Computed values

Cd2Ga2O5 [R3m]
functional: DFT-HSE06
formation energy: -1.40 eV atom⁻¹

Ca4LaYN4 [P2/m]
functional: HSE12s
mean density of states in a window of roughly ±0.4 eV centred on EF: 0.139 states/eV per atom
ΔH_mix relative to Ca2LaN2 (R-3m) and Ca2YN2 (R-3m): 16.91 meV per atom